A neutral missing S atom (site 2 of 4) in ordered Cd₀.₂₅Zn₀.₇₅S in No. 156 (32-atom cell, from the pure elements) was studied in PBE (remark: doubtful), where its formation energy E_f equals 3.60 eV. The (111) surface of vacancy-ordered double perovskite Rb2TiCl6 in Fm-3m (5.9 Å film) was studied in WC, where its electron affinity equals 4.37 eV. Sc3AlGaN5 in Imm2 was studied in r2SCAN, where its highest phonon frequency at q = 0 for the cell used in the calculation equals 701.2 cm-1. Within SCAN, the RuAl₂ (110) surface in No. 139 (4.4 Å film) (remark: doubtful: it includes the strain energy of another functional's geometry) is found to have a surface energy per unit area of 2.11 J/m2.